Simulation summary

RPA@r2SCAN predicts that BiSb3Se6 (space group Pm) has an energy of mixing from Bi2Se3 and Sb2Se3 in the R-3m structure of -0.455 meV/atom.